| Crystal | Space group | System | Theory | Remark | Result |
|---|---|---|---|---|---|
| monoclinic HfO2 | #14 | La_Hf–Cu_i pair, ground-state configuration in each charge state | DD-r²SCAN | not checked against measurements | lowest principal value of the elastic dipole (positive if it expands the crystal) (charge 0) 17.2 eV; middle principal value of the elastic dipole (positive if it expands the crystal) (charge 0) 23.3 eV; highest principal value of the elastic dipole (positive if it expands the crystal) (charge 0) 35.1 eV |
| reaction Hf(NH3)(Cp)* → Hf(NH2)(Cp)* + H* on Hf/N-terminated HfN(100) | - | - | rev-vdW-DF2 | this method missed its lab check; the barrier may be too low, as DFT didn't follow the whole path | activation barrier from the adsorbed reactant 0.27 eV |
| the second transition state in the aqueous cleavage of the Y-O bond of Y(OH)2(H2O)-OY(OH)2(H2O) (a cluster model of Y2O3) by HF with H3O⁺ | - | 3 further explicit waters, etchant at 1 mol/L, its parts already together, a path on which the metal first binds the new group; at this point: Y-O breaks | B3LYP-D4/C-PCM | - | Y-O distance (bond to the leaving group) 3.235 Å; magnitude of the imaginary frequency 106 cm-1 |
| unbroken Si–O bond near the interface of nitrided SiO2 on (001) silicon | - | 0.9 Å into the amorphous SiO2 from interface 1, total charge 0, reaction: among the atoms of Si-O + HF, a step that breaks F-H and forms Si-F and O-H | r2SCAN meta-GGA | one path at one site in one model; a more direct path may be much lower; not checked against measurements | forward barrier 1.64 eV; reverse barrier 0.62 eV |